[r²SCAN+SOC] Ca2Pd2Bi [#15]: N(E) within ~0.2 eV of EF = 0.405 states/eV per atom
[r²SCAN] VCrRuGa (110) surface [#216], 8.4 Å thin film (remark: doubtful): N(E) within ~0.2 eV of EF = 0.572 states/eV per atom, spin polarization near EF = 1.09 %, largest on-site spin moment = 3.589 μB
[LDA (VWN)] La4InGa2 [#166]: N(E) within ~0.2 eV of EF = 1.099 states/eV per atom
[HSEsol] Ru3PtNi2 (100) surface [#51], 5.6 Å thin film: N(E) within ~0.2 eV of EF = 0.945 states/eV per atom
[r²SCAN] Ti4Ir3, (10-10)-oriented slab, about 13 Å thick, with hafnium in place of the outermost titanium (remark: doubtful: the average over energy may be far from the value at the Fermi level itself, and can even change the other way): N(E) within ~0.2 eV of EF = 0.702 states/eV per atom
[AM05] NbW, (111)-oriented slab, thickness t ≈ 7 Å: N(E) within ~0.2 eV of EF = 1.057 states/eV per atom
[GGA-PBEsol] Y2TeSe (110) surface [#99], 11.6 Å thin film: N(E) within ~0.2 eV of EF = 0.616 states/eV per atom
[GGA-PBEsol] TaMnCo2 (110) surface [#225], 8.3 Å thin film: N(E) within ~0.2 eV of EF = 0.692 states/eV per atom, spin polarization near EF = 14.94 %, largest on-site spin moment = 3.582 μB
[HSE] TiNi2Ga [P4/mmm], (110) surface, 6.4 Å film (remark: doubtful): N(E) within ~0.2 eV of EF = 0.580 states/eV per atom
[OFR2] Pd5Se (100) surface [#12], 11.5 Å thin film: N(E) within ~0.2 eV of EF = 0.850 states/eV per atom
[GGA-PBEsol] Cr3Si4 (110) surface [#139], 4.3 Å thin film: N(E) within ~0.2 eV of EF = 0.687 states/eV per atom, spin polarization near EF = 16.48 %, largest on-site spin moment = 1.109 μB
[GGA-PBEsol] Sr2MgAu, (110)-oriented slab, thickness t ≈ 8 Å (ordered-cell indices) (remark: doubtful): N(E) within ~0.2 eV of EF = 0.909 states/eV per atom
[r²SCAN] Ti3ZnAl (010) surface [#63], 10.3 Å thin film: N(E) within ~0.2 eV of EF = 1.516 states/eV per atom
[r²SCAN] Sc6Sn2O (0001) surface [#164], 10.2 Å thin film: N(E) within ~0.2 eV of EF = 1.202 states/eV per atom
[r²SCAN] Pd2Au3CuSn6 (10-10) surface [#164], 10.9 Å thin film: N(E) within ~0.2 eV of EF = 0.468 states/eV per atom
[r²SCAN+rVV10] Pd5Te (110) surface [#12], 9.2 Å thin film: N(E) within ~0.2 eV of EF = 0.635 states/eV per atom
[LDA] Ti5Si (10-10) surface [#155], 8.6 Å thin film: N(E) within ~0.2 eV of EF = 1.285 states/eV per atom
[HISS] Ti4SnN2O (11-20) surface [#187], 7.6 Å thin film: N(E) within ~0.2 eV of EF = 0.365 states/eV per atom
[HISS] Y3RhNi (010) surface [#11], 7.9 Å thin film: N(E) within ~0.2 eV of EF = 0.631 states/eV per atom
[r²SCAN] NiCu2Si [I-4m2], (100) surface, 7.2 Å film: N(E) within ~0.2 eV of EF = 0.414 states/eV per atom
[optB88-vdW] Pd2Cu2Sn (110) surface [#12], 10.1 Å thin film (remark: doubtful): N(E) within ~0.2 eV of EF = 0.418 states/eV per atom
[LDA] PuIn (110) surface [#123], 11.0 Å thin film: N(E) within ~0.2 eV of EF = 3.330 states/eV per atom, spin polarization near EF = 81.77 %, largest on-site spin moment = 5.212 μB
[GGA-PBEsol] PtSi, (110)-oriented slab, thickness t ≈ 8 Å: N(E) within ~0.2 eV of EF = 0.368 states/eV per atom
[GGA-PBEsol] GdCd2 [#191]: N(E) within ~0.2 eV of EF = 0.806 states/eV per atom, average Fermi velocity = 4.007 10⁵ m/s, spin polarization near EF = 0.91 %, largest on-site spin moment = 7.231 μB
[GGA-PBEsol] TiSnSb (100) surface [#70], 8.2 Å thin film: N(E) within ~0.2 eV of EF = 0.826 states/eV per atom
[r²SCAN] Ta3Nb3Pt2 (10-10) surface [#155], 4.2 Å thin film: N(E) within ~0.2 eV of EF = 0.949 states/eV per atom
[HISS] Y6Bi5Te (010) surface [#12], 6.6 Å thin film: N(E) within ~0.2 eV of EF = 0.403 states/eV per atom
[r²SCAN] Sc2Au2Zn3, (100)-oriented slab, around 9 Å in thickness, indices relative to the ordered structure's axes, outermost Au exchanged for Cu: N(E) within ~0.2 eV of EF = 0.664 states/eV per atom
[BEEF-vdW] FeCo4Ni7 (001) surface [#2], 18.0 Å thin film: N(E) within ~0.2 eV of EF = 1.077 states/eV per atom, spin polarization near EF = -72.78 %, largest on-site spin moment = 2.763 μB
[WC] Zr6Ru5Pd (001) surface [#71], 6.9 Å thin film: N(E) within ~0.2 eV of EF = 0.784 states/eV per atom
[vdW-DF2] LiCaCoH6, (110) film, about 9 Å thick, with Cl for the outermost H: N(E) within ~0.2 eV of EF = 0.104 states/eV per atom
[GAM] Nb5IrRh4 [P4/mmm], (110) surface, 8.0 Å film: N(E) within ~0.2 eV of EF = 1.080 states/eV per atom